[SCAN] LuRuIn5 in P4/mmm: density of states within about 0.2 eV of the Fermi level = 0.370 states/eV per atom
[revTPSS] V3N in P6322: density of states within about 0.2 eV of the Fermi level = 1.129 states/eV per atom
[SOGGA] TiRh2Ga in P4/mmm: density of states within about 0.2 eV of the Fermi level = 0.697 states/eV per atom, mean Fermi velocity = 3.902 10⁵ m/s
[optB88-vdW] Bi2PS in R-3m, lattice fixed to that of Bi2AsS: density of states within about 0.2 eV of the Fermi level = 0.582 states/eV per atom, mean Fermi velocity = 7.644 10⁵ m/s
[WC] HfNbV4 in F-43m: density of states within about 0.2 eV of the Fermi level = 1.808 states/eV per atom
[WC] InAl2PBi2 in P3m1: density of states within about 0.2 eV of the Fermi level = 0.124 states/eV per atom
[hybrid DFT (HSE06)] YScAu2Ge2 in P3m1: density of states within about 0.2 eV of the Fermi level = 0.212 states/eV per atom
[DFT (r2SCAN)] NiIr2 in P-3m1, lattice fixed to that of RuIr2: density of states within about 0.2 eV of the Fermi level = 1.010 states/eV per atom, mean Fermi velocity = 4.400 10⁵ m/s, spin polarisation near the Fermi level = -17.28 %, largest spin moment on one atom = 0.812 μB
[HISS] Pd3AgCu2 in P-3m1, +2.4% shear strain between [11-20] and [0001]: density of states within about 0.2 eV of the Fermi level = 0.266 states/eV per atom, energy relative to the unstrained cell = 1.113 meV/atom, shear stress = 1.090 GPa
[DFT (r2SCAN)] PdAuZn in I4mm, (001) in-plane biaxial strain of +2.25%, no out-of-plane cell relaxation: density of states within about 0.2 eV of the Fermi level = 0.308 states/eV per atom, mean Fermi velocity = 8.646 10⁵ m/s, energy relative to the unstrained cell = 13.60 meV/atom, mean in-plane stress, positive in tension = 5.835 GPa
[DFT (r2SCAN)] Ag2Cu3Al2 in C2/m, -3% uniaxial strain along [001]: density of states within about 0.2 eV of the Fermi level = 0.253 states/eV per atom, energy relative to the unstrained cell = 0.733 meV/atom, uniaxial stress, positive in tension = -0.569 GPa
[DFT (LDA)] Li3YSb2 in P-3m1: density of states within about 0.2 eV of the Fermi level = 0.062 states/eV per atom
[hybrid DFT (HSE06)] AlB2-type ScB2, -1.5% axial strain in the [0001] direction: density of states within about 0.2 eV of the Fermi level = 0.213 states/eV per atom, mean Fermi velocity = 7.523 10⁵ m/s, energy relative to the unstrained cell = 2.869 meV/atom, uniaxial stress, positive in tension = -6.213 GPa
[HISS] HfV5W2 in I4/mmm: density of states within about 0.2 eV of the Fermi level = 0.988 states/eV per atom
[optB88-vdW] InAuNiSn in P3m1, under biaxial strain of +0.75% in the (11-20) plane: density of states within about 0.2 eV of the Fermi level = 0.565 states/eV per atom, mean Fermi velocity = 6.979 10⁵ m/s, mean in-plane stress, positive in tension = 0.775 GPa
[MS-PBEl] Ag3Zn in Pm-3m: density of states within about 0.2 eV of the Fermi level = 0.265 states/eV per atom, mean Fermi velocity = 12.00 10⁵ m/s
[rVV10] FeB2 in P6_3/mmc: density of states within about 0.2 eV of the Fermi level = 0.526 states/eV per atom
[SCAN] VH in Cccm, lattice fixed to that of TaH: density of states within about 0.2 eV of the Fermi level = 0.397 states/eV per atom, mean Fermi velocity = 3.539 10⁵ m/s
[DFT (r2SCAN)] Nd2PtCu in Amm2: density of states within about 0.2 eV of the Fermi level = 1.856 states/eV per atom, mean Fermi velocity = 1.574 10⁵ m/s, spin polarisation near the Fermi level = 62.24 %, largest spin moment on one atom = 3.007 μB
[DFT (LDA)] YScP2 in R-3m: density of states within about 0.2 eV of the Fermi level = 0.134 states/eV per atom
[WC] ZnCu7 in Fm-3m: density of states within about 0.2 eV of the Fermi level = 0.312 states/eV per atom
[DFT (PBEsol)] ordered Zn0.75Mg0.25 in P6_3/mmc: density of states within about 0.2 eV of the Fermi level = 0.241 states/eV per atom
[rMS-RPBEl] Ta2WV in P4/mmm: density of states within about 0.2 eV of the Fermi level = 1.226 states/eV per atom, mean Fermi velocity = 4.855 10⁵ m/s
[DFT (r2SCAN)] SrCr2C2 in I4/mmm: density of states within about 0.2 eV of the Fermi level = 0.485 states/eV per atom, spin polarisation near the Fermi level = 23.44 %, largest spin moment on one atom = 1.820 μB
[rev-vdW-DF2] Zr4N3 in R-3m, lattice fixed to that of Ti4N3: density of states within about 0.2 eV of the Fermi level = 0.452 states/eV per atom
[AM05] Sc2AgSn in Fm-3m: density of states within about 0.2 eV of the Fermi level = 1.098 states/eV per atom, mean Fermi velocity = 1.870 10⁵ m/s
[hybrid DFT (HSE06)] TaZrC in P3m1: density of states within about 0.2 eV of the Fermi level = 0.875 states/eV per atom, mean Fermi velocity = 3.091 10⁵ m/s
[HISS] MgZr3N in Pmmm, under biaxial strain of -3.6% in the (100) plane: density of states within about 0.2 eV of the Fermi level = 0.330 states/eV per atom, energy relative to the unstrained cell = 44.12 meV/atom, mean in-plane stress, positive in tension = -11.07 GPa
[optB86b-vdW] MgSc2N in R-3m: density of states within about 0.2 eV of the Fermi level = 0.694 states/eV per atom, mean Fermi velocity = 2.550 10⁵ m/s
[hybrid DFT (HSE06)] Ti2GaC in R3m: density of states within about 0.2 eV of the Fermi level = 0.211 states/eV per atom, mean Fermi velocity = 6.147 10⁵ m/s
[DFT (LDA)] AuGeBi in P3m1: density of states within about 0.2 eV of the Fermi level = 0.465 states/eV per atom, mean Fermi velocity = 10.53 10⁵ m/s
[SCAN+rVV10] PdAl4Si in P4/mmm: density of states within about 0.2 eV of the Fermi level = 0.302 states/eV per atom